tetragonal Rh₆MoSc (space group P4/mmm) by r2SCAN → interband ε2 (3 eV) 23, interband ε2 (5 eV) 8.8
Mg2Ni3Ir (space group P63/mmc) by r2SCAN → interband ε2 (3 eV) 14, interband ε2 (5 eV) 7.2
monoclinic Sn₂Zn₃Sr (space group C2/m) by r2SCAN → interband ε2 (3 eV) 19, interband ε2 (5 eV) 4.8
Ti3Nb2Ga2 (space group R-3m) by r2SCAN → interband ε2 (3 eV) 20, interband ε2 (5 eV) 11
orthorhombic PtSc₂S (space group Cmcm) by r2SCAN → interband ε2 (0.5 eV) 52, interband ε2 (0.75 eV) 30, interband ε2 (1 eV) 11, interband ε2 (1.25 eV) 9.2, interband ε2 (1.5 eV) 8.5, interband ε2 (2 eV) 8.6
TiRhPdAu (space group Pmmm) by r2SCAN → interband ε2 (0.5 eV) 12, interband ε2 (0.75 eV) 18, interband ε2 (1 eV) 27, interband ε2 (1.25 eV) 40, interband ε2 (1.5 eV) 51, interband ε2 (2 eV) 51
Ti5O2 (space group C2/c) by r2SCAN → interband ε2 (0.5 eV) 55, interband ε2 (0.75 eV) 44, interband ε2 (1 eV) 34, interband ε2 (1.25 eV) 27, interband ε2 (1.5 eV) 24, interband ε2 (2 eV) 22
tetragonal Ga₄Ti₂Zr (space group I4/mmm) by r2SCAN → interband ε2 (0.5 eV) 41, interband ε2 (0.75 eV) 20, interband ε2 (1 eV) 20, interband ε2 (1.25 eV) 18, interband ε2 (1.5 eV) 22, interband ε2 (2 eV) 18
HfZrBiAs (space group P63mc) by r2SCAN → interband ε2 (3 eV) 20, interband ε2 (5 eV) 9.2
gray As (space group R-3m) by r2SCAN+rVV10 → interband ε2 (3 eV) 25, interband ε2 (5 eV) 9.0
tetragonal Rh₂HfSr (space group P4/mmm) by r2SCAN → interband ε2 (3 eV) 8.5, interband ε2 (5 eV) 9.9
tetragonal Au₃Zr₂ (space group I4/mmm) by r2SCAN → interband ε2 (0.5 eV) 53, interband ε2 (0.75 eV) 30, interband ε2 (1 eV) 30, interband ε2 (1.25 eV) 23, interband ε2 (1.5 eV) 20, interband ε2 (2 eV) 17
monoclinic Ga₃La₂Ge₂ (space group C2/m) by r2SCAN → interband ε2 (3 eV) 20, interband ε2 (5 eV) 9.5
ScNiPdIn (space group F-43m) by r2SCAN → interband ε2 (0.5 eV) 32, interband ε2 (0.75 eV) 27, interband ε2 (1 eV) 21, interband ε2 (1.25 eV) 28, interband ε2 (1.5 eV) 13, interband ε2 (2 eV) 10
cubic Al₄Ir₄Sr₃ (space group I-43m) by r2SCAN → interband ε2 (0.5 eV) 68, interband ε2 (0.75 eV) 58, interband ε2 (1 eV) 33, interband ε2 (1.25 eV) 22, interband ε2 (1.5 eV) 16, interband ε2 (2 eV) 7.7
tetragonal Ni₉MnSc₂ (space group P4/mmm) by r2SCAN → interband ε2 (0.5 eV) 40, interband ε2 (0.75 eV) 37, interband ε2 (1 eV) 40, interband ε2 (1.25 eV) 37, interband ε2 (1.5 eV) 26, interband ε2 (2 eV) 31